Calculated properties

antipolar orthorhombic Pbca HfO2 with a titanium cation fraction of 18.8%, unstressed, disorder represented by a single Hf26Ti6O64 quasirandom cell by PBEsol (remark: not checked against measurements) -> calculated band gap E_g (counting any defect levels) 2.67 eV
CHCNCH on Al/Ir-terminated IrAl(110) by RPBE//rev-vdW-DF2 (remark: the same calculation in rev-vdW-DF2 missed its lab check) -> ΔE_f (vs. CH4(g), NH3(g), H2(g)) 5.91 eV
Cl-atom loss on electron ionization of gaseous RhCl4 (products: RhCl3⁺ + Cl + 2 e⁻) by ωB97M-V//ωB97X-D3(BJ) (remark: not checked against measurements; a ground state's spin is unsure) -> thermodynamic threshold (T = 0 K) 12.07 eV
freestanding ZnO thin film with (10-10) orientation and 4 cation layers derived from the wurtzite structure (P63mc), nothing adsorbed on either face by r2SCAN+rVV10 (remark: not checked against measurements) -> mean bond distance from surface O to its 3 nearest-neighbor cations 1.89 Å, average Bader charge of 3-fold coordinated surface O -1.22 e, mean bond distance from surface O to its 4 nearest-neighbor cations 1.95 Å, average Bader charge of 4-fold coordinated surface O -1.25 e